When a Zr$_{\mathrm{La}}$ center in La$_{3}$AgO$_{6}$ (space group P2/m) (2n site at (0.39, 0.5, 0.23)) is calculated with r2SCAN with HSE06 band edges (remark: further charges may be stable), the no. of unpaired electrons for defect charge +1 is 0.00 and the no. of unpaired electrons for defect charge 0 is 1.

We ran r2SCAN+U on a (100) slab of orthorhombic samarium cobalt oxide (top layer 2 O, then Sm) and found that its surface formation energy is 1.8 J m⁻².

When a (110) slab of Ba$_{3}$Ca$_{2}$Si$_{2}$N$_{6}$ (space group C2/c) (top layer N, then Ba) is calculated with DFT-r2SCAN, the calculated E$_{gap}$ at the surface is 1.12 eV.

When a (111) slab of FeSi-type ruthenium monosilicide (space group P2$_{1}$3) (top layer Ru, then 3 Si, from the bulk band edges) is calculated with DFT-HSE06, the electron affinity (EA) is 4.2 eV.